Relaxed structures from a DFT study of interstitial Cl in B4C (Cm)

They can include metastable forms and reference structures, such as a clean host or a free molecule. Learned potentials proposed many of the starting structures, and made any amorphous part.

A periodic cell (B96C24Cl, charge +1), relaxed in r2SCAN with forces of up to 0.64 eV/Å left:
121
Lattice="-4.8622 0 8.8409 -8.7521 -5.594 -0.0004 8.7521 -5.594 0.0004" pbc="T T T"
B -0.019 -0.017 0.007
B 0.859 -9.785 0.531
B 0.949 -7.116 0.513
B -3.484 -6.923 0.517
B 5.088 -6.84 0.515
B 1.163 -4.278 0.467
B -3.676 -4.209 0.502
B 5.293 -4.185 0.506
B 0.886 -1.46 0.526
B -1.965 -9.266 1.34
B -1.963 -7.473 1.333
B 2.411 -6.552 1.331
B -6.413 -4.712 1.35
Cl -0.877 -3.511 1.333
B -2.495 -3.374 1.337
B -0.567 -10.272 1.443
B -4.932 -7.47 1.422
B 3.722 -7.486 1.434
B -0.476 -6.593 1.427
B -6.371 -6.505 1.352
B 2.572 -4.779 1.352
B -5.062 -3.68 1.433
B 3.886 -3.693 1.427
B -2.228 -1.649 1.389
B -0.118 -4.969 1.453
B -0.629 -0.866 1.45
B -3.39 -9.764 2.264
B 1.024 -7.088 2.29
B -3.414 -6.931 2.259
B 5.138 -6.863 2.307
B 1.222 -4.261 2.295
B -7.811 -4.2 2.289
B -3.581 -4.16 2.306
B 0.947 -1.453 2.281
B -2.528 -8.355 2.783
B 1.965 -5.68 2.81
B -6.938 -5.616 2.804
B -4.326 -8.362 2.897
B 0.186 -5.677 2.946
B -8.732 -5.605 2.92
B -4.484 -2.745 2.947
B -2.765 -2.664 2.872
C 1.099 -8.437 3.122
C -3.305 -5.546 3.075
C 5.439 -5.503 3.116
C 1.112 -2.87 3.09
B -0.304 -2.809 3.402
B -0.251 -8.412 3.582
B -4.64 -5.589 3.59
B 4.134 -5.562 3.648
C -1.634 -2.751 4.007
C -1.591 -8.381 4.075
C -5.982 -5.589 4.092
C 2.809 -5.63 4.149
B -2.427 -11.175 4.42
B -6.797 -8.393 4.421
C -5.061 -8.384 4.391
C -9.451 -5.585 4.399
B -2.408 -5.562 4.381
C -0.648 -5.584 4.366
C -5.131 -2.791 4.44
B -6.824 -2.818 4.465
B -1.563 -9.741 4.946
B -5.92 -6.952 4.948
B -1.531 -7.01 4.908
B -1.544 -4.123 4.89
B -1.547 -1.425 4.925
B 2.812 -6.974 4.998
B -5.947 -4.245 4.982
B 2.824 -4.236 4.956
B -0.029 -6.478 5.747
B -0.03 -4.669 5.723
B -4.418 -9.288 5.766
B -7.368 -7.47 5.847
B -4.406 -7.484 5.761
B -8.794 -6.488 5.755
B -2.978 -6.482 5.816
B -8.81 -4.69 5.77
B -2.986 -4.666 5.829
B -4.435 -3.705 5.785
B 1.386 -3.692 5.849
B -4.432 -1.911 5.801
B -3.003 -10.281 5.856
B 1.369 -7.483 5.874
B -7.391 -3.712 5.893
B -3.001 -0.913 5.852
B -1.464 -6.997 6.639
B -1.464 -4.148 6.647
B -1.492 -9.76 6.688
B -5.85 -6.963 6.699
B 2.887 -6.974 6.736
B -5.87 -4.222 6.741
B 2.894 -4.215 6.696
B -1.473 -1.418 6.678
B -4.982 -8.393 7.21
B -9.363 -5.586 7.204
B -0.593 -5.559 7.157
B -6.77 -8.378 7.318
B -11.16 -5.599 7.328
B -2.346 -5.609 7.274
B -4.978 -2.817 7.258
B -6.829 -2.768 7.361
C -1.409 -8.357 7.464
C 3.002 -5.586 7.533
C -1.285 -2.792 7.489
C -5.692 -5.603 7.57
B -2.742 -8.424 7.935
B -2.624 -2.778 7.939
B -7.049 -5.567 8.012
B 1.651 -5.571 7.992
C -4.043 -8.451 8.504
C -8.408 -5.551 8.497
C 0.3 -5.528 8.474
C -3.939 -2.844 8.499
B -9.203 -8.365 8.828
C -7.474 -8.36 8.807
B -0.617 -8.332 8.815
B -4.7 -5.684 8.796
C -2.986 -5.676 8.777
C -11.897 -5.618 8.82
C -7.72 -2.659 8.782

A periodic cell (B96C24Cl, charge +1), relaxed in r2SCAN with forces of up to 0.69 eV/Å left:
121
Lattice="-4.8622 0 8.8409 -8.7521 -5.594 -0.0004 8.7521 -5.594 0.0004" pbc="T T T"
B -4.393 -2.824 0.027
C -2.698 -2.798 0.005
B 0.864 -9.747 0.513
B -3.491 -6.959 0.513
B 0.892 -7.017 0.478
B -3.518 -4.252 0.547
B 5.252 -4.244 0.524
B 0.881 -4.139 0.466
B 0.884 -1.429 0.494
B 5.24 -6.979 0.562
B -1.991 -9.296 1.335
B -1.978 -7.492 1.33
B -6.363 -6.491 1.322
B 2.398 -6.487 1.314
B -6.38 -4.694 1.335
B 2.398 -4.68 1.292
B -2.006 -3.71 1.348
B -0.574 -10.29 1.424
B -4.938 -7.476 1.412
B 3.797 -7.49 1.435
B -0.552 -6.487 1.388
B -0.56 -4.674 1.403
B 3.814 -3.699 1.416
B -2.003 -1.916 1.364
B -0.572 -0.921 1.421
B -4.961 -3.718 1.456
B 0.963 -7.004 2.208
B 0.967 -4.158 2.219
B 0.962 -1.423 2.247
B 0.937 -9.765 2.256
B -3.423 -6.971 2.267
B 5.313 -6.981 2.302
B -3.438 -4.228 2.308
B 5.321 -4.223 2.264
B 1.839 -5.569 2.729
B -2.557 -8.402 2.78
B -6.93 -5.589 2.773
B 0.085 -5.616 2.848
B -2.538 -2.82 2.814
B -4.344 -8.385 2.885
B -8.729 -5.606 2.898
B -4.416 -2.771 2.922
C 1.009 -8.362 3.029
C -3.256 -5.612 3.139
C 5.427 -5.594 3.099
C 1.162 -2.798 3.051
B -0.323 -8.435 3.499
B -0.175 -2.786 3.495
B -4.612 -5.566 3.586
B 4.079 -5.583 3.568
C 2.728 -5.537 4.048
C -1.619 -8.464 4.074
C -5.975 -5.549 4.066
C -1.488 -2.848 4.053
C -5.333 -2.661 4.343
B -6.77 -8.369 4.397
C -5.045 -8.367 4.375
B 1.783 -8.33 4.392
B -2.253 -5.714 4.36
C -0.556 -5.69 4.35
C -9.467 -5.626 4.39
B -2.454 -0.028 4.415
B -1.578 -9.796 4.941
B -1.475 -7.131 4.927
B -5.915 -6.925 4.925
B 2.649 -6.849 4.934
B -1.255 -4.286 4.879
B -6.131 -4.2 4.907
B 2.856 -4.192 4.918
B -1.545 -1.471 4.93
Cl -3.356 -3.581 5.453
B -4.399 -9.274 5.749
B -4.395 -7.479 5.738
B -4.936 -3.383 5.749
B -3.004 -10.283 5.849
B -7.365 -7.472 5.829
B -2.908 -6.598 5.824
B -0.026 -6.552 5.758
B -8.808 -6.511 5.764
B 0.13 -4.775 5.78
B -8.853 -4.717 5.764
B -7.505 -3.683 5.847
B 1.45 -3.695 5.841
B -4.656 -1.66 5.816
B 1.284 -7.488 5.861
B -2.566 -4.966 5.857
B -3.064 -0.883 5.856
B -5.825 -9.77 6.674
B -1.42 -7.087 6.7
B -5.845 -6.937 6.666
B 2.709 -6.872 6.721
B -1.251 -4.259 6.705
B -10.251 -4.206 6.698
B -6.012 -4.172 6.711
B -1.5 -1.459 6.683
B -4.96 -8.361 7.191
B -0.486 -5.673 7.225
B -9.378 -5.622 7.213
B -6.758 -8.366 7.304
B -11.171 -5.612 7.323
B -5.169 -2.679 7.264
B -2.271 -5.666 7.353
B -6.903 -2.755 7.36
C -1.34 -8.439 7.53
C -5.74 -5.554 7.484
C 3.003 -5.508 7.528
C -1.34 -2.865 7.493
B -2.709 -2.799 7.925
B -2.688 -8.417 7.992
B -7.078 -5.595 7.994
B 1.694 -5.571 8.052
C -4.063 -2.773 8.421
C -4.028 -8.387 8.485
C -8.418 -5.597 8.499
C 0.369 -5.634 8.556
B -4.862 -11.182 8.829
C -7.491 -8.392 8.798
C -11.886 -5.59 8.804
B -4.848 -5.57 8.794
C -3.09 -5.593 8.778
B -0.474 -2.806 8.826

A periodic cell (B96C24Cl, charge -3), relaxed in r2SCAN with forces of up to 0.68 eV/Å left:
121
Lattice="-4.8622 0 8.8409 -8.7521 -5.594 -0.0004 8.7521 -5.594 0.0004" pbc="T T T"
B -4.476 -8.33 0.015
B -8.632 -5.649 0.009
B -0.016 -5.597 0.035
C -6.956 -6.454 0.062
B 0.863 -7.009 0.52
B 5.279 -6.872 0.512
B 0.89 -4.214 0.519
B 5.208 -4.169 0.522
B -3.308 -4.109 0.503
B 0.743 -9.628 0.583
B -3.586 -6.899 0.561
B 0.601 -1.688 0.731
B -2.059 -9.233 1.336
B -1.984 -1.804 1.317
B -2.051 -7.44 1.354
B 3.871 -7.392 1.441
B 2.381 -6.501 1.35
B 2.382 -4.713 1.362
B -1.844 -3.596 1.358
B -0.659 -10.218 1.508
B -0.584 -6.492 1.461
B -0.516 -4.682 1.464
B 3.791 -3.712 1.461
B -4.537 -3.451 1.486
B -0.669 -0.826 1.48
B -5.043 -7.548 1.555
B -6.616 -6.808 1.589
Cl -5.55 -4.752 1.676
B -3.441 -9.762 2.278
B 0.759 -9.781 2.347
B 0.946 -7.038 2.281
B -3.473 -6.905 2.308
B 5.38 -6.879 2.276
B 0.963 -4.223 2.295
B -3.179 -4.122 2.295
B 0.709 -1.518 2.441
B -2.58 -8.333 2.804
B 1.825 -5.619 2.81
B -2.432 -2.686 2.807
B -7.166 -5.724 2.908
B 0.022 -5.611 2.937
B -4.352 -8.379 2.954
B -8.835 -5.617 2.989
B -4.192 -2.675 2.953
C 1.153 -8.397 3.103
C -3.319 -5.49 3.116
C 5.473 -5.528 3.092
C 1.05 -2.951 3.207
B -4.805 -5.446 3.256
B -0.242 -8.553 3.383
B 4.129 -5.543 3.573
B -0.256 -2.751 3.647
C -1.55 -8.329 4.015
C -6.042 -5.63 4.081
C 2.797 -5.576 4.095
C -1.594 -2.728 4.15
B -2.435 -11.116 4.419
C -5.089 -8.365 4.435
B -2.473 -5.564 4.449
C -0.718 -5.571 4.428
C -9.492 -5.542 4.416
B -6.759 -2.784 4.406
C -5.003 -2.771 4.408
B -6.81 -8.405 4.471
B -1.519 -9.673 4.881
B -5.912 -4.244 4.924
B -1.553 -7.014 4.951
B -5.945 -6.933 4.96
B 2.857 -6.941 4.952
B 2.819 -4.225 4.989
B -1.587 -4.115 4.992
B -1.561 -1.366 4.974
B -8.765 -4.631 5.721
B -2.966 -10.16 5.762
B -4.428 -9.238 5.788
B -4.443 -7.459 5.792
B 1.39 -7.453 5.837
B -0.075 -6.481 5.804
B -8.803 -6.446 5.776
B -0.087 -4.668 5.809
B -7.341 -3.672 5.822
B -4.406 -3.686 5.779
B -4.39 -1.869 5.797
B -2.983 -0.819 5.843
B -7.393 -7.47 5.863
B -3.012 -6.487 5.872
B -3.01 -4.667 5.885
B 1.362 -3.706 5.901
B -1.392 -9.636 6.601
B -5.854 -9.802 6.735
B 2.911 -6.956 6.694
B -10.217 -6.942 6.692
B -5.893 -6.948 6.704
B -5.855 -4.203 6.68
B -1.544 -7.026 6.764
B -1.545 -4.097 6.757
B -11.095 -5.371 7.13
B -5.017 -8.349 7.248
B -0.64 -5.559 7.232
B -9.342 -5.495 7.178
B -4.969 -2.809 7.234
B -6.819 -8.364 7.341
B -2.424 -5.575 7.349
B -6.746 -2.754 7.29
C -5.746 -5.571 7.536
C -1.453 -8.407 7.603
C 3.055 -5.608 7.552
C -1.496 -2.701 7.559
B -7.085 -5.573 8.013
B 1.712 -5.547 8.029
B -2.818 -8.946 8.234
B -2.813 -2.232 8.202
C -4.151 -8.305 8.539
C -8.42 -5.515 8.525
C 0.353 -5.52 8.497
B -11.823 -5.01 8.58
C -4.143 -2.908 8.572
C -7.573 -8.329 8.826
B -0.425 -8.321 8.808
C -3.131 -5.598 8.835
C -7.418 -2.713 8.784

A periodic cell (B96C24Cl, charge -2, net moment 1 μB), relaxed in r2SCAN with forces of up to 0.43 eV/Å left:
121
Lattice="-4.8622 0 8.8409 -8.7521 -5.594 -0.0004 8.7521 -5.594 0.0004" pbc="T T T"
C -6.968 -6.474 0.009
B -8.654 -5.634 0.002
B -0.018 -5.597 0.036
B 4.287 -2.744 0.004
B 0.865 -7.005 0.522
B 5.272 -6.885 0.517
B 0.88 -4.215 0.525
B 5.212 -4.177 0.521
B -3.336 -4.123 0.511
B 0.753 -9.626 0.585
B -3.572 -6.907 0.552
B 0.57 -1.671 0.693
B -2.057 -9.235 1.337
B -1.989 -1.812 1.331
B -2.043 -7.443 1.354
B 3.851 -7.395 1.447
B 2.375 -6.49 1.355
B 2.377 -4.705 1.366
B -1.865 -3.605 1.359
B -0.653 -10.209 1.497
B -5.011 -7.552 1.536
B -6.582 -6.85 1.506
B -0.583 -6.49 1.463
B -0.529 -4.682 1.467
B 3.791 -3.713 1.456
B -4.593 -3.463 1.5
B -0.664 -0.822 1.481
Cl -5.545 -4.857 1.679
B -3.442 -9.767 2.278
B 0.753 -9.744 2.348
B 0.943 -7.02 2.285
B -3.463 -6.912 2.307
B 5.367 -6.889 2.28
B 0.955 -4.202 2.298
B -3.204 -4.13 2.303
B 0.767 -1.47 2.417
B -2.577 -8.338 2.804
B 1.821 -5.604 2.816
B -2.446 -2.695 2.808
B 0.019 -5.6 2.942
B -4.35 -8.38 2.954
B -7.151 -5.667 2.958
B -8.847 -5.576 2.956
B -4.213 -2.686 2.962
C 1.15 -8.376 3.111
C -3.309 -5.501 3.124
C 5.469 -5.534 3.091
C 1.055 -2.892 3.184
B -4.78 -5.485 3.3
B -0.237 -8.49 3.422
B 4.127 -5.544 3.58
B -0.256 -2.778 3.667
C -1.557 -8.324 4.023
C -6.034 -5.628 4.102
C 2.793 -5.573 4.098
C -1.595 -2.738 4.144
B -2.427 -11.119 4.41
C -5.086 -8.364 4.434
C -0.716 -5.569 4.433
C -9.477 -5.539 4.405
B -6.757 -2.778 4.415
C -5.009 -2.769 4.415
B -6.807 -8.396 4.467
B -2.463 -5.565 4.454
B -1.513 -9.673 4.879
B -5.905 -4.232 4.936
B -1.556 -7.011 4.959
B -5.942 -6.937 4.974
B 2.854 -6.935 4.959
B 2.82 -4.221 4.984
B -1.582 -4.12 4.998
B -1.55 -1.369 4.964
B -8.759 -4.632 5.716
B -2.961 -10.163 5.759
B -4.424 -9.239 5.785
B -4.438 -7.459 5.797
B 1.388 -7.452 5.845
B -0.074 -6.482 5.807
B -8.795 -6.448 5.77
B -0.083 -4.669 5.813
B -7.34 -3.671 5.826
B -4.404 -3.684 5.786
B -4.389 -1.867 5.799
B -2.975 -0.823 5.835
B -7.388 -7.469 5.866
B -3.012 -6.484 5.876
B -3.008 -4.667 5.889
B 1.363 -3.703 5.895
B -1.387 -9.639 6.597
B -5.854 -9.799 6.73
B 2.908 -6.955 6.7
B -10.207 -6.947 6.681
B -5.888 -6.95 6.712
B -5.857 -4.203 6.687
B -1.544 -7.025 6.765
B -1.54 -4.102 6.758
B -11.084 -5.38 7.123
B -0.641 -5.563 7.236
B -9.336 -5.5 7.173
B -4.975 -2.808 7.237
B -6.815 -8.366 7.34
B -5.013 -8.352 7.25
B -6.755 -2.758 7.298
B -2.426 -5.574 7.353
C -5.744 -5.571 7.538
C 3.047 -5.6 7.548
C -1.491 -2.705 7.55
C -1.452 -8.408 7.596
B -7.084 -5.574 8.012
B 1.702 -5.551 8.018
B -2.811 -8.933 8.218
B -2.82 -2.254 8.166
C -4.142 -8.305 8.543
C -8.421 -5.519 8.524
C 0.349 -5.531 8.503
B -11.829 -5.014 8.57
C -4.149 -2.913 8.574
C -7.568 -8.335 8.823
B -0.444 -8.332 8.814
C -3.133 -5.593 8.84
C -7.436 -2.722 8.795

A periodic cell (B96C24Cl, charge +1), relaxed in r2SCAN with forces of up to 0.67 eV/Å left:
121
Lattice="-4.8622 0 8.8409 -8.7521 -5.594 -0.0004 8.7521 -5.594 0.0004" pbc="T T T"
B -0.009 -5.633 0
B 1.151 -9.86 0.483
B 0.875 -7.081 0.531
B 5.291 -6.907 0.509
B -3.643 -6.834 0.527
B -3.462 -4.182 0.507
B 0.854 -4.212 0.53
B 4.963 -4.19 0.524
B 1 -1.563 0.525
Cl -1.217 -9.647 0.667
B -2.515 -8.957 1.341
B -1.963 -3.687 1.334
B -1.941 -1.891 1.318
B 3.836 -7.461 1.42
B -2.157 -7.303 1.381
B -6.321 -6.526 1.361
B -0.603 -6.514 1.436
B 2.382 -6.513 1.353
B -6.201 -4.75 1.365
B -0.573 -4.707 1.435
B 2.324 -4.714 1.361
B -4.866 -3.684 1.435
B -0.425 -1.047 1.416
B -0.124 -10.582 1.454
B -5.007 -7.452 1.469
B 3.651 -3.647 1.456
B 0.936 -7.056 2.275
B -3.549 -6.871 2.307
B 5.36 -6.933 2.252
B -7.624 -4.226 2.275
B -3.384 -4.175 2.264
B 0.925 -4.215 2.29
B 5.154 -4.161 2.304
B 1.037 -1.508 2.288
B -2.678 -8.288 2.847
B -6.829 -5.652 2.813
B 1.811 -5.626 2.802
B -2.513 -2.768 2.777
B -8.605 -5.685 2.944
B 0.016 -5.622 2.914
B -4.31 -2.771 2.893
B -4.445 -8.341 2.951
C 1.093 -8.448 3.087
C -3.302 -5.512 3.12
C 5.455 -5.549 3.069
C 1.109 -2.854 3.121
B -0.261 -8.391 3.548
B -4.62 -5.567 3.627
B 4.117 -5.602 3.574
B -0.239 -2.828 3.583
C -1.614 -8.372 4.032
C -5.949 -5.629 4.128
C 2.778 -5.604 4.081
C -1.581 -2.795 4.073
B -2.411 -11.164 4.385
C -5.104 -8.386 4.434
C -9.409 -5.6 4.369
B -2.418 -5.587 4.425
C -0.693 -5.598 4.399
B -6.779 -2.811 4.412
C -5.043 -2.805 4.381
B 1.951 -2.829 4.45
B -1.539 -9.737 4.906
B -1.538 -7.024 4.939
B 2.848 -6.969 4.936
B -5.914 -4.246 4.948
B -1.551 -4.155 4.945
B -1.531 -1.425 4.91
B -5.93 -6.976 4.981
B 2.819 -4.26 4.969
B -8.774 -6.488 5.74
B -8.771 -4.681 5.722
B -2.979 -10.271 5.837
B -4.421 -9.304 5.775
B -7.375 -7.492 5.849
B -4.422 -7.507 5.794
B 1.402 -7.483 5.841
B -0.026 -6.498 5.764
B -0.042 -4.701 5.763
B -7.353 -3.703 5.841
B -4.406 -3.712 5.761
B -4.394 -1.911 5.75
B -2.973 -0.896 5.819
B -2.99 -6.509 5.859
B -2.988 -4.696 5.857
B 1.373 -3.726 5.875
B -1.455 -1.407 6.64
B -1.453 -9.751 6.655
B -5.862 -6.983 6.722
B -1.46 -7.014 6.69
B 2.903 -4.255 6.714
B -5.849 -4.229 6.69
B -1.472 -4.17 6.689
B -5.828 -1.394 6.677
B -4.97 -8.417 7.233
B -9.326 -5.567 7.158
B -0.577 -5.585 7.213
B -4.972 -2.818 7.202
B -6.85 -8.356 7.33
B -11.078 -5.612 7.281
B -2.389 -5.603 7.334
B -6.76 -2.79 7.308
C -1.294 -8.391 7.498
C 3.104 -5.675 7.532
C -5.743 -5.603 7.526
C -1.406 -2.762 7.46
B -2.741 -2.86 7.912
B -2.636 -8.384 7.952
B -7.089 -5.569 7.998
B 1.792 -5.443 8.126
C -3.958 -8.451 8.501
C -8.439 -5.524 8.482
C 0.37 -5.506 8.512
C -4.031 -2.887 8.498
B -0.445 -8.358 8.829
C -7.759 -8.202 8.78
C -11.709 -5.678 8.789
C -3.135 -5.628 8.824
C -7.469 -2.768 8.797
B -0.654 -2.714 8.836
B -4.617 -0.162 8.757

A periodic cell (B96C24Cl, charge +1), relaxed in r2SCAN with forces of up to 0.30 eV/Å left:
121
Lattice="-4.8622 0 8.8409 -8.7521 -5.594 -0.0004 8.7521 -5.594 0.0004" pbc="T T T"
B 0.01 -11.18 0
B -0.004 -5.559 0.042
C 1.688 -5.606 0.019
B 0.881 -9.743 0.526
B -3.491 -6.964 0.476
B 5.241 -6.953 0.51
B -3.505 -4.231 0.511
B 5.264 -4.242 0.479
B 0.874 -1.428 0.531
B 0.862 -7.01 0.567
B 0.857 -4.132 0.566
B -1.974 -9.301 1.3
B -1.981 -7.494 1.313
B -6.361 -6.495 1.337
B -6.366 -4.693 1.33
B -2.003 -3.685 1.34
B -1.997 -1.886 1.339
B -0.557 -10.276 1.419
B -4.932 -7.495 1.386
B 3.79 -7.475 1.426
B -0.582 -6.486 1.44
B 2.366 -6.478 1.376
B 2.371 -4.679 1.366
B -4.952 -3.7 1.421
B 3.82 -3.712 1.412
B -0.567 -0.901 1.435
B -0.586 -4.66 1.459
B -3.417 -6.984 2.209
B -3.435 -4.22 2.25
B 5.343 -4.229 2.231
B 0.952 -9.757 2.267
B 0.93 -7 2.301
B 5.31 -6.964 2.261
B 0.933 -4.137 2.326
B 0.954 -1.414 2.276
B -2.529 -8.409 2.734
B -6.928 -5.579 2.782
B 1.802 -5.566 2.826
B -2.568 -2.793 2.776
B -4.282 -8.378 2.85
B -8.719 -5.593 2.89
B -0.026 -5.598 2.921
B -4.363 -2.791 2.897
C -3.338 -5.629 3.024
C 1.065 -8.383 3.101
C 5.461 -5.59 3.082
C 1.11 -2.735 3.152
B -4.672 -5.522 3.476
B -0.282 -8.419 3.557
B 4.116 -5.594 3.552
B -0.213 -2.897 3.766
C -1.627 -8.443 4.051
C 2.785 -5.55 4.095
C -5.965 -5.505 4.06
C -1.662 -2.865 4.067
B -6.563 -8.258 4.326
C -0.874 -5.714 4.346
B 1.927 -8.363 4.421
C -4.921 -8.324 4.351
B -2.575 -5.678 4.391
C -9.431 -5.611 4.375
C -5.094 -2.768 4.397
B -2.414 -0.026 4.402
B -1.542 -9.788 4.922
B -1.634 -7.11 4.915
B -5.764 -6.835 4.924
B -5.964 -4.188 4.945
B -1.892 -4.207 4.923
B 3.002 -4.173 4.906
B -1.547 -1.468 4.925
B 2.807 -6.921 4.953
Cl 0.278 -3.589 5.609
B -4.341 -7.494 5.746
B -8.737 -6.475 5.746
B -0.534 -5.008 5.724
B -8.792 -4.696 5.75
B -2.944 -10.302 5.846
B -4.293 -9.272 5.766
B -7.144 -7.277 5.834
B -0.135 -6.62 5.782
B -4.496 -3.689 5.773
B -4.431 -1.887 5.767
B -2.987 -0.922 5.843
B 1.354 -7.475 5.857
B -3.027 -6.561 5.853
B -3.185 -4.778 5.864
B -7.394 -3.686 5.856
B 1.878 -3.394 5.859
B -5.694 -9.775 6.71
B -1.562 -7.094 6.701
B -5.702 -6.863 6.7
B 2.877 -6.935 6.695
B -1.747 -4.27 6.739
B -10.215 -4.209 6.68
B -5.891 -4.177 6.708
B -1.473 -1.456 6.675
B -4.856 -8.333 7.226
B -0.75 -5.669 7.249
B -9.336 -5.616 7.196
B -5.008 -2.768 7.22
B -11.134 -5.619 7.315
B -6.801 -2.771 7.332
B -6.595 -8.268 7.358
B -2.53 -5.671 7.363
C -1.352 -8.453 7.512
C -5.684 -5.532 7.542
C 3.02 -5.55 7.52
C -1.421 -2.856 7.498
B -7.041 -5.565 7.992
B 1.66 -5.597 7.969
B -2.743 -2.786 8.025
B -2.661 -8.409 8.051
C 0.306 -5.601 8.445
C -8.388 -5.59 8.48
C -4.077 -2.788 8.521
C -3.99 -8.358 8.552
C -7.466 -8.369 8.768
C -11.87 -5.594 8.806
B -9.239 -2.802 8.831
C -7.514 -2.786 8.813
B -0.483 -2.824 8.791

A periodic cell (B96C24Cl, charge -2, net moment 1 μB), relaxed in r2SCAN with forces of up to 0.47 eV/Å left:
121
Lattice="-4.8622 0 8.8409 -8.7521 -5.594 -0.0004 8.7521 -5.594 0.0004" pbc="T T T"
B -4.367 -8.392 0.001
B -4.338 -2.761 0.032
C -2.61 -2.783 0.011
B -8.775 -5.593 0.055
C -6.953 -5.641 0.191
B 0.913 -9.736 0.508
B 0.961 -7.054 0.471
B -3.492 -6.928 0.519
B -3.476 -4.214 0.54
B 5.264 -4.196 0.515
B 0.963 -4.106 0.476
B 5.268 -6.94 0.561
B 0.835 -1.444 0.6
B -1.982 -9.248 1.324
B -1.97 -7.455 1.329
B 2.431 -6.484 1.334
B 2.435 -4.681 1.335
B -0.558 -10.245 1.435
B -4.942 -7.47 1.437
B 3.823 -7.476 1.442
B -0.509 -6.491 1.405
B -6.359 -4.682 1.422
B -0.504 -4.665 1.413
B -4.928 -3.693 1.441
B -1.96 -3.692 1.364
B 3.828 -3.679 1.433
B -1.982 -1.89 1.383
B -6.386 -6.505 1.472
B -0.58 -0.886 1.481
B -3.419 -9.773 2.221
B 1.003 -7.002 2.25
B 0.943 -9.745 2.283
B -3.423 -6.944 2.265
B 5.322 -6.942 2.289
B -3.416 -4.206 2.286
B 1 -4.166 2.256
B 0.916 -1.416 2.336
B -2.549 -8.362 2.767
B -6.954 -5.574 2.845
B 1.931 -5.583 2.792
B -2.545 -2.79 2.813
B -4.345 -8.369 2.887
B -8.722 -5.574 2.935
B 0.09 -5.588 2.885
B -4.368 -2.796 2.909
C 5.503 -5.502 2.956
C 1.075 -8.376 3.093
C -3.314 -5.581 3.115
C 1.056 -2.81 3.116
B -0.27 -8.361 3.539
B -4.659 -5.582 3.597
B -0.272 -2.783 3.624
C -1.597 -8.358 4.043
B 4.429 -5.78 3.962
C -6.004 -5.579 4.103
C 2.881 -5.622 4.094
C -1.61 -2.801 4.113
B 6.423 -5.587 4.185
B 1.895 -8.414 4.436
C -5.119 -8.317 4.364
C -9.454 -5.598 4.391
B -2.418 -5.593 4.422
C -0.676 -5.593 4.378
C -5.161 -2.874 4.37
B 1.935 -2.795 4.421
B -1.56 -9.733 4.915
B -1.547 -7.023 4.933
B 2.705 -6.951 4.947
B -5.983 -6.917 4.95
B 2.835 -4.251 4.932
B -5.957 -4.249 4.966
B -1.543 -4.167 4.955
B -1.655 -1.456 5.013
B -3.364 -0.995 5.171
B -4.53 -2.049 5.628
B -4.483 -9.068 5.681
B -7.405 -7.466 5.841
B -4.496 -7.365 5.768
B -8.805 -6.474 5.766
B -0.057 -6.518 5.761
B -8.784 -4.718 5.787
B -0.034 -4.721 5.753
B -4.44 -3.761 5.781
B 1.382 -3.708 5.849
B 1.341 -7.516 5.867
B -3.004 -6.485 5.863
B -2.979 -4.688 5.862
B -7.38 -3.734 5.886
B -2.924 -9.58 5.965
Cl -12.256 -5.554 6.557
B -5.877 -9.772 6.696
B -1.306 -9.578 6.677
B -1.49 -7.014 6.703
B 2.857 -6.978 6.687
B -5.909 -6.928 6.705
B -5.857 -4.217 6.721
B -1.45 -4.206 6.7
B -1.327 -1.55 6.76
B -5.024 -8.338 7.229
B -9.392 -5.571 7.242
B -0.605 -5.614 7.205
B -4.935 -2.779 7.215
B -6.797 -8.359 7.322
B -2.387 -5.584 7.322
B -6.76 -2.792 7.353
B -2.667 -8.649 7.532
C -5.718 -5.577 7.545
C 2.963 -5.583 7.55
C -1.236 -2.909 7.502
C -1.214 -8.33 7.557
B -11.012 -6.047 7.738
B -2.542 -2.299 7.855
B -7.064 -5.566 7.994
B 1.627 -5.584 8.037
C -3.929 -8.404 8.406
C -8.394 -5.563 8.514
C 0.302 -5.585 8.526
C -3.907 -2.715 8.471
C -7.495 -8.351 8.81
B -4.8 -5.58 8.834
C -3.082 -5.58 8.803
